Calculated properties

A neutral Al vacancy defect (VAl) (next to 1 As and 3 P) in Al2PAs [P3m1] (36-atom cell) was studied in DFT-PBE (remark: doubtful), where its total spin moment per cell equals 1.072 μ_B.
O-site N (NO) in NaTlO2 [R-3m] (1 in 14) was studied in WC, where its total spin moment per cell equals 1 μ_B and its maximum local spin moment equals 0.625 μ_B.
A neutral Mg-on-Li antisite (site 1 of 5) in Li4Mg2SiSn [Cmm2] (32-atom cell) was studied in LAK (remark: doubtful), where its total spin moment per cell equals 0.481 μ_B and its maximum local spin moment equals 0.016 μ_B.
Within PBE+D3(BJ), a neutral Cd vacancy defect (VCd) (site 5 of 5) in Cd5ZnSSe5 [Pm] (24-atom cell) (remark: doubtful) is found to have a total spin moment per cell of 0.267 μ_B and a maximum local spin moment of 0.052 μ_B.
O-site N (NO) (site 1 of 5) in TaNbO5 [Pmc21] (5% N) was studied in DFT-PBE, where its total spin moment per cell equals 1 μ_B and its maximum local spin moment equals 0.582 μ_B.
Within BLYP, Pb substituting for Co in KCoO2 [Cmme] (1 in 8) is found to have a total spin moment per cell of 3 μ_B and a maximum local spin moment of 2.537 μ_B.
Within DFT-PBEsol, Ta-site Hf (HfTa) (site 1 of 2) in YLuTa2O8 [C2] (1 in 4) is found to have a total spin moment per cell of 0.925 μ_B and a maximum local spin moment of 0.161 μ_B.
Within optB86b-vdW, a neutral Nb vacancy defect (VNb) in full-Heusler NbFe2Al (32-atom cell) (remark: doubtful: the moment doesn't fit the electron count, so bands are partly filled on this k-mesh) is found to have a total spin moment per cell of 4.327 μ_B and a maximum local spin moment of 0.657 μ_B.
A neutral In vacancy defect (VIn) (next to 1 As and 3 P) in In4P3As [Amm2] (32-atom cell) was studied in PW91 (remark: doubtful), where its total spin moment per cell equals 0.222 μ_B and its maximum local spin moment equals 0.136 μ_B.
Mg-site Ag (AgMg) in MgZn3O4 [P3m1] (1 in 4) was studied in PW91, where its total spin moment per cell equals 1 μ_B and its maximum local spin moment equals 0.304 μ_B.
Within DFT-PBE, a neutral Ge vacancy in Ge3N4 [I-43d] (28-atom cell) is found to have a total spin moment per cell of 4 μ_B and a maximum local spin moment of 0.776 μ_B.
Within SCAN, neutral antisite Al on the As sublattice (AlAs) (site 1 of 2) in InAl4P3As2 [Cm] (30-atom cell) (remark: doubtful: the moment doesn't fit the electron count, so bands are partly filled on this k-mesh) is found to have a total spin moment per cell of 1.545 μ_B and a maximum local spin moment of 0.136 μ_B.
Ta substituting for Hf (site 2 of 2) in Hf2GeSiO8 [C2] (1 in 4) was studied in DFT (LDA), where its total spin moment per cell equals 1 μ_B and its maximum local spin moment equals 0.428 μ_B.
Within LDA+U, Cu-site Mg (MgCu) in delafossite YCuO2 [R-3m] (1 in 7) is found to have a total spin moment per cell of 0.914 μ_B and a maximum local spin moment of 0.234 μ_B.
A neutral N vacancy defect (VN) (site 5 of 6) in Ga2AlN3 [P3m1] (36-atom cell) was studied in DFT-PBE, where its total spin moment per cell equals 1 μ_B and its maximum local spin moment equals 0.116 μ_B.
Within LDA+U, Ni-site Cd (CdNi) in perovskite KNiF3 (1 in 6) is found to have a total spin moment per cell of 2 μ_B and a maximum local spin moment of 1.750 μ_B.
Within DFT-PBE, Mg substituting for Ag (site 2 of 2) in Ag3Cu3N2 [P-4m2] (1 in 12) (remark: doubtful) is found to have a total spin moment per cell of 0.017 μ_B and a maximum local spin moment of 0.000 μ_B.
Within DFT-PBEsol, Se-site As (AsSe) (site 1 of 3) in Cd4SSe3 [Cm] (1 in 12) (remark: doubtful: the moment doesn't fit the electron count, so bands are partly filled on this k-mesh) is found to have a total spin moment per cell of 0.556 μ_B and a maximum local spin moment of 0.136 μ_B.
Within DFT (LDA), Te-site Bi (BiTe) (site 2 of 3) in Be2Zn3Se2Te3 [Cm] (1 in 9) (remark: doubtful: the moment doesn't fit the electron count, so bands are partly filled on this k-mesh) is found to have a total spin moment per cell of 0.504 μ_B and a maximum local spin moment of 0.079 μ_B.
Ca-site La (LaCa) in CaAuAs [P63/mmc] (12.5% La) was studied in DFT-r2SCAN (remark: doubtful), where its total spin moment per cell equals 0.002 μ_B and its maximum local spin moment equals 0.000 μ_B.
Within PBEsol+D3(BJ), a neutral Ga vacancy defect (VGa) in chalcopyrite AgGaS2 [I-42d] (32-atom cell) (remark: doubtful) is found to have a total spin moment per cell of 0.194 μ_B and a maximum local spin moment of 0.027 μ_B.
Au substituting for Zn in MgZnO2 [R-3m] (under -1.5% of biaxial strain in the (0001) plane ({111} on the underlying cubic axes), 12.5% Au) was studied in DFT-PBEsol, where its total spin moment per cell equals 1 μ_B and its maximum local spin moment equals 0.460 μ_B.
Within DFT-PBE, a neutral B vacancy defect (VB) in calcite-type FeBO3 (40-atom cell) is found to have a total spin moment per cell of 2.999 μ_B and a maximum local spin moment of 3.869 μ_B.
Within rev-vdW-DF2, S-site As (AsS) (site 3 of 3) in Hf2S3Se [P3m1] (1 in 12) (remark: doubtful) is found to have a total spin moment per cell of 0.007 μ_B and a maximum local spin moment of 0.001 μ_B.
Within B3LYP+D4, a neutral As vacancy defect (VAs) (site 6 of 7) in Ga4Al3As7 [R3m] (56-atom cell) (remark: doubtful) is found to have a total spin moment per cell of 0.500 μ_B and a maximum local spin moment of 0.055 μ_B.
Cd-site Ga (GaCd) (site 3 of 6) in Cd6Se5Te [P3m1] (1 in 18) was studied in DFT-PBE (remark: doubtful: the moment doesn't fit the electron count, so bands are partly filled on this k-mesh), where its total spin moment per cell equals 0.556 μ_B and its maximum local spin moment equals 0.081 μ_B.
Mo-site vanadium in a sheet of MoSe2 (25% V) was studied in DFT-PBEsol (remark: doubtful: the moment doesn't fit the electron count, so bands are partly filled on this k-mesh), where its total spin moment per cell equals 0.520 μ_B and its maximum local spin moment equals 0.246 μ_B.
As-site Ge (GeAs) (site 2 of 4) in Ga5AlP2As4 [Pm] (12.5% Ge) was studied in PBE+D3 (remark: doubtful), where its total spin moment per cell equals 0.238 μ_B and its maximum local spin moment equals 0.022 μ_B.
N-site C (CN) (site 4 of 6) in InAl5N6 [P3m1] (5.56% C) was studied in DFT-HSE06 (remark: doubtful), where its total spin moment per cell equals 1 μ_B.
Within DFT-r2SCAN, Se-site Br (BrSe) (site 3 of 3) in InGa3TeSe3 [P3m1] (1 in 12) (remark: doubtful: the moment doesn't fit the electron count, so bands are partly filled on this k-mesh) is found to have a total spin moment per cell of 0.556 μ_B and a maximum local spin moment of 0.054 μ_B.
A neutral Zn vacancy defect (VZn) in ZnCdTe2 [I-42d] (32-atom cell) was studied in optB88-vdW (remark: doubtful), where its total spin moment per cell equals 0.159 μ_B and its maximum local spin moment equals 0.030 μ_B.
Within PBE+D3, a neutral In vacancy defect (VIn) (site 3 of 4) in In4TeSe2S [R3m] (32-atom cell) (remark: doubtful) is found to have a total spin moment per cell of 0.006 μ_B and a maximum local spin moment of 0.001 μ_B.